PBEsol on HSE06 geometries predicts that a F–Ti defect pair (F<sub>i</sub>–Ti<sub>Si</sub>) in 4H-silicon carbide (4H polytype, charge 0, spin 1/2, on the quasi-cubic site of Si, about Cs symmetry, nucleus: Ti with 1 F at 1.87 Å, 4 C at 1.99 to 2.20 Å and 3 Si at 2.53 to 2.58 Å, part of the defect and with the most spin) (remark: not checked against measurements; this charge is never the stable one) has an e²qQ/h of ⁴⁷Ti of -16.1 MHz.
HSE06 predicts that an Y–Ti defect pair (YAl–TiAl) in wurtzite aluminum nitride (P6<sub>3</sub>mc) (charge 0, spin 1/2, about Cs symmetry, nucleus: Ti with 4 N at 1.96 to 2.05 Å, part of the defect and with the most spin) (remark: not checked against measurements) has an e²qQ/h of ⁴⁷Ti of -28.2 MHz and an asymmetry parameter η of 0.02.